Q: What does r2SCAN give for wurtzite cadmium(II) sulfide in P6_3mc (uniaxial strain ε = -1% along [0001])?
A: The avg. transverse strain ε_T is 0.326 %.

Q: What does r2SCAN give for the V-Rh compound V8Rh in I4/mmm (uniaxial strain ε = +2.4% along [001])?
A: The avg. transverse strain ε_T is -0.757 %.

Task: estimate the r2SCAN result for Ti3Mo3Ge2Si in P-62m (uniaxial strain ε = +2% along [0001]).
Answer: avg. transverse strain ε_T -0.521 %

Task: estimate the r2SCAN result for ScRhAu2 in P4/mmm (-1.5% uniaxial strain along [110]).
Answer: avg. transverse strain ε_T 0.595 %

Task: estimate the r2SCAN result for the Hf-Cr-Mn compound Hf2CrMn3 in R-3m (uniaxial strain ε = +1.5% along [1-100]) (remark: doubtful).
Answer: avg. transverse strain ε_T -0.090 %

Q: What does r2SCAN give for K2FeGeTe4 in I-42m (uniaxial strain ε = -0.5% along [001])?
A: The avg. transverse strain ε_T is 0.092 %.

Q: What does r2SCAN give for scandium gallium nitride (ScGaN2) in P3m1 (uniaxial strain ε = -3% along [1-100])?
A: The avg. transverse strain ε_T is 1.023 %.

Task: estimate the r2SCAN result for gallium aluminum nitride (GaAl2N3) in P3m1 (uniaxial strain ε = -1% along [0001]).
Answer: avg. transverse strain ε_T 0.164 %